First-principles data

Crystal  Symmetry  Functional  Calculated band gap [eV]
orthorhombic Sr3PbO4  #42  HSE06  3.38
tetragonal ThNI  #129  HSE06+D3  3.54
monoclinic Rb6Zn2O5  #12  HSE06  2.87
tetragonal Sc2Ge2O7  #92  HSE06  5.93
LuAcS3  Pnma  PBEsol  2.32
monoclinic VO2(OH)  #9  HSE06  2.51
tetragonal Sr2TiGeO6  #123  HSE06  3.33
monoclinic LiAlH4  #14  PBE0  5.43
trigonal Rb2LiSbCl6  #164  r2SCAN+rVV10  3.40
LaBiTe  P4/nmm  HSE06  0.00
orthorhombic In3P2SBr  #31  r2SCAN+rVV10  1.32
NaSb(PO4)2  C2/m  HSE06  4.55
orthorhombic Li2Si5O11  #39  r2SCAN+rVV10  6.06
hexagonal Mo3Se2S4  #189  HSE06  1.79
rhombohedral Cs2NaSbF6  #160  HSE06  4.39
hexagonal Y(NH2)3  #173  HSE06  3.95